First-principles data

r²SCAN run on SrAuCuGe2 (I-4m2, #119) finished: density of states N(E) averaged over approximately E_F ± 0.2 eV = 0.302 states/eV per atom
r²SCAN run on SrFe2Se4 (I4/m, #87) finished: density of states N(E) averaged over approximately E_F ± 0.2 eV = 0.473 states/eV per atom, spin polarisation in the vicinity of the Fermi level = 89.05 %, highest spin moment of any atom = 2.841 μB